Task: estimate the HSEsol result for a thin (110)-oriented layer of Fe4PtNi (roughly 8 angstroms thick, using the ordered phase's crystallographic axes).
Answer: N(E) within ~0.2 eV of EF 0.373 states/eV per atom, spin polarization P close to the Fermi level -53.06 % and highest spin magnetic moment among all atomic sites 3.385 μ_B

Q: What does rev-vdW-DF2 give for TiAu2Zn2 [#63]?
A: The N(E) within ~0.2 eV of EF is 0.421 states/eV per atom.